1. added carbon atom in amorphous Al<sub>60</sub>Ti<sub>40</sub>, in one cell, at the most stable site, with nearby atoms Ti 2.00, Ti 2.03, Al 2.14, Ti 2.15, Ti 2.18, Ti 2.25 Å away: r2SCAN (remark: a learned potential made the glass) approximate partial molar volume of carbon (per atom) 5.0 Å³, change in net moment of the cell on inserting carbon -1.79 μ_B, maximum atomic displacement in the host (occurring for Ti) 0.33 angstrom